Calculated properties

We ran DFT-r2SCAN on Co2Ni2InSnSb2 [Pmm2] and found that its ΔEf is -0.1 eV per atom.
We ran DFT-r2SCAN on Ti6In6PN2 [C2/m] and found that its ΔEf is -0.8 eV per atom.